Calculated properties

gaseous IrCp(PH3), name: (cyclopentadienyl)(phosphine)iridium
functional: binary-encounter-Bethe (BEB) theory on G0W0 levels//ωB97X-D3(BJ)
remark: not checked against measurements
total ionization cross section at an incident electron energy of 50 eV: 25.9 Å²
total ionization cross section at an incident electron energy of 70 eV: 26.5 Å²
total ionization cross section at an incident electron energy of 100 eV: 25.2 Å²
total ionization cross section at an incident electron energy of 200 eV: 19.5 Å²
total ionization cross section at an incident electron energy of 500 eV: 11.2 Å²
total ionization cross section at an incident electron energy of 1000 eV: 6.73 Å²

gaseous Ni(CO)2(NMe3), name: dicarbonyl(trimethylamine)nickel
functional: binary-encounter-Bethe (BEB) theory on G0W0 levels//ωB97X-D3(BJ)
remark: not checked against measurements
total ionization cross section at an incident electron energy of 50 eV: 20.1 Å²
total ionization cross section at an incident electron energy of 70 eV: 22.0 Å²
total ionization cross section at an incident electron energy of 100 eV: 22.3 Å²
total ionization cross section at an incident electron energy of 200 eV: 19.1 Å²
total ionization cross section at an incident electron energy of 500 eV: 12.2 Å²
total ionization cross section at an incident electron energy of 1000 eV: 7.67 Å²

gaseous Mo(NtBu)2Br, name: bromobis(tert-butylimido)molybdenum
functional: binary-encounter-Bethe (BEB) theory on G0W0 levels//ωB97X-D3(BJ)
remark: not checked against measurements
total ionization cross section at an incident electron energy of 50 eV: 35.7 Å²
total ionization cross section at an incident electron energy of 70 eV: 37.4 Å²
total ionization cross section at an incident electron energy of 100 eV: 36.1 Å²
total ionization cross section at an incident electron energy of 200 eV: 28.3 Å²
total ionization cross section at an incident electron energy of 500 eV: 16.5 Å²
total ionization cross section at an incident electron energy of 1000 eV: 9.95 Å²

gaseous CaO, name: calcium monoxide
functional: binary-encounter-Bethe (BEB) theory on G0W0 levels//ωB97X-D3(BJ)
remark: not checked against measurements
total ionization cross section at an incident electron energy of 50 eV: 9.15 Å²
total ionization cross section at an incident electron energy of 70 eV: 8.98 Å²
total ionization cross section at an incident electron energy of 100 eV: 8.32 Å²
total ionization cross section at an incident electron energy of 200 eV: 6.27 Å²
total ionization cross section at an incident electron energy of 500 eV: 3.56 Å²
total ionization cross section at an incident electron energy of 1000 eV: 2.12 Å²